Calculated properties

MACE-MPA-0 (machine-learned potential) run on yttrium orthoniobate [Cmmm, orthorhombic] finished: G_VRH = 68.54 GPa, isotropic Young's modulus in the Voigt–Reuss–Hill (VRH) scheme = 180.0 GPa, Poisson's ratio (Hill) = 0.313, longitudinal acoustic velocity (polycrystalline average) = 7.143 km s⁻¹, aggregate shear-wave velocity V_S = 3.724 km s⁻¹, Debye temperature (elastic) = 517.6 K
LDA run on Cd2SeTe [P3m1] finished: G_VRH = 14.94 GPa, isotropic Young's modulus in the Voigt–Reuss–Hill (VRH) scheme = 40.71 GPa, second-order elastic constant C11 = 70.28 GPa, second-order elastic constant C12 = 41.19 GPa, second-order elastic constant C13 = 34.89 GPa, second-order elastic constant C33 = 82.40 GPa
MACE-MPA-0 (machine-learned potential) run on Ta2HfCaO8 [P2, monoclinic] finished: G_VRH = 55.23 GPa, isotropic Young's modulus in the Voigt–Reuss–Hill (VRH) scheme = 147.0 GPa, Poisson's ratio (Hill) = 0.331, longitudinal acoustic velocity (polycrystalline average) = 5.324 km s⁻¹, aggregate shear-wave velocity V_S = 2.679 km s⁻¹, Debye temperature (elastic) = 382.9 K
MACE-MPA-0+D3(BJ) (machine-learned potential) run on Al4YN5 [Immm, orthorhombic] finished: G_VRH = 107.1 GPa, isotropic Young's modulus in the Voigt–Reuss–Hill (VRH) scheme = 277.2 GPa
PET-OMat-S (machine-learned potential) run on Ni3Pt3Sb2 [P-4m2, tetragonal] finished: G_VRH = 23.92 GPa, isotropic Young's modulus in the Voigt–Reuss–Hill (VRH) scheme = 68.56 GPa, second-order elastic constant C11 = 201.3 GPa, second-order elastic constant C12 = 168.8 GPa, second-order elastic constant C13 = 144.1 GPa, second-order elastic constant C33 = 225.9 GPa
PBEsol run on 2H-SiC [P63mc] finished: G_VRH = 184.7 GPa, isotropic Young's modulus in the Voigt–Reuss–Hill (VRH) scheme = 434.0 GPa, second-order elastic constant C11 = 503.8 GPa, second-order elastic constant C12 = 110.7 GPa, second-order elastic constant C13 = 57.18 GPa; vs experiment: SiC (phase not stated): shear modulus 170 GPa (polycrystal, 298 K); SiC (α, P63mc): Young's modulus 390 GPa (ceramic, sintered)
MACE-MPA-0 (machine-learned potential) run on ordered W0.5Mo0.5N [Pmm2, orthorhombic] finished: G_VRH = 210.1 GPa, isotropic Young's modulus in the Voigt–Reuss–Hill (VRH) scheme = 543.6 GPa
MACE-MPA-0 (machine-learned potential) run on bismuth vanadium tetraoxide [Cmmm, orthorhombic] (remark: doubtful: it relaxed to a cell whose proportions differ from the given one's by over 8%) finished: G_VRH = 70.08 GPa, isotropic Young's modulus in the Voigt–Reuss–Hill (VRH) scheme = 184.1 GPa